Q: What does r2SCAN give for Ni on Ge's site at the 30° Shockley partial in Ge (Fd-3m) (Burgers vector 1/6⟨112⟩, line along ⟨110⟩, glide plane (111), core structure: glide set, with its core atoms paired along the line, one defect per 16.1 Å of line) (remark: not checked against measurements)?
A: The transition level above the bulk valence band (0/-1, in the bulk) is 0.09 eV.